Calculated properties

## As diffusion in bulk fcc Ir
r2SCAN meta-GGA results
remark: this method missed its lab check
relative energy of substitutional As, referenced to the most stable As state there: 0.00 eV
energy difference between the substitutional As–vacancy pair on Ir sites and the most stable state of As there: 1.03 eV